{"formula": "Hf3ZrC4", "sg": "Pmmm", "case": "on the lattice of Hf3TaC4", "xc": "DFT-r2SCAN", "density of states within about 0.2 eV of the Fermi level [states/eV per atom]": 0.113}
{"formula": "orthorhombic AlPt2CaSr", "sg": "Imm2", "xc": "rev-vdW-DF2", "calculated band gap [eV]": 0.00}
{"formula": "monoclinic zinc metaborate", "sg": "C2/c", "xc": "PBEsol+U", "mean electron mass [m_e]": 0.55}
{"formula": "rhombohedral In3YO6", "sg": "R3", "xc": "DFT-HSE06", "density [g/cm³]": 6.695, "mean distance to the nearest neighbour [Å]": 2.138, "lattice constant a [Å]": 5.556, "lattice constant c [Å]": 14.73, "mean distance from In to its 6 nearest neighbours [Å]": 2.196, "mean distance from Y to its 6 nearest neighbours [Å]": 2.277}